Calculated properties

Si(100)-(2×1), with one H on each dimer atom, etch step H2O2(g) → H2O (near the surface, with no covalent bond to it) + O (on the site's neighbour Si and a further Si), with the surface's Si-Si parted (the first reaction of H2O2 near the Si-Si back bond of (*Si)2(*SiH)SiH; biaxially strained by -2%), 1.14 nm² cell by r2SCAN+rVV10 (remark: not checked against measurements; a structure isn't fully relaxed) → energy change on forming the product from the separated reactants -2.39 eV
reaction Co(iPr-dad)2* → Co(iPr-dad)* + iPr-dad* on Co/Si-terminated CoSi(100) precovered with 2.6 CH3 per nm², 1.56 nm² cell, iPr-dad: 1,4-diisopropyl-1,4-diazabutadiene by harmonic transition-state theory on rev-vdW-DF2 (remark: this method missed its lab check on clean surfaces' barriers; any barrier to entering the layer is left out; no saddle, and the path may rise further; may be too fast, as any rise to the separated fragments isn't counted) → log10 γ (reaction probability per gas-phase collision with the surface, no blocking by the layer, 300 °C) -9.6